DFT results

[a mean-field microkinetic model on rev-vdW-DF2 (worse than guessing on published processes)] iridium thermal ALD on the Ir(211) surface by alternating IrF₆ and HCOOH pulses, doses: 10 Pa for 2 s then 100 Pa for 10 s, with 5 s purges (remark: this model missed its lab check; every site acts as a step edge in the model; etching; that may be false, as this functional puts deposition too far uphill): net Ir growth per cycle (200 °C) = -45 atoms/nm², net Ir growth per cycle (300 °C) = -2400 atoms/nm², net Ir growth per cycle (400 °C) = -18000 atoms/nm²